Calculated properties

r²SCAN gives CaTi2WO8 (C2/m) a distance to the next valence band of 0.38 eV.
r2SCAN+rVV10 gives AcTlNa2Br6 (No. 146) a distance to the next valence band of 0.60 eV.
r2SCAN+rVV10 gives PbCa2I6 (No. 166) a distance to the next valence band of 0.29 eV.
r2SCAN+rVV10 predicts that Rb2AgCl7 (C2/m) has a distance to the next valence band of 0.06 eV.
r2SCAN+rVV10 gives ordered W0.25Mo0.75S2 (No. 187) a distance to the next valence band of 0.09 eV.
r²SCAN gives Mo2InCsO8 (No. 164) a distance to the next valence band of 0.00 eV.
r2SCAN+rVV10 gives LaKSe2 (No. 194) a distance to the next valence band of 0.00 eV.
r2SCAN+rVV10 predicts that C12H13N5O5 (No. 4) has a distance to the next valence band of 0.00 eV.
r2SCAN+rVV10 predicts that Rb3SmTb2Te6 (C2/m) has a distance to the next valence band of 0.00 eV.
r²SCAN gives FeGeS (No. 14) a distance to the next valence band of 0.00 eV.
r2SCAN+rVV10 predicts that Sn2InAgBr6 (No. 146) has a distance to the next valence band of 0.67 eV.
r2SCAN+rVV10 predicts that AgYBaSe3 (No. 63) has a distance to the next valence band of 0.00 eV.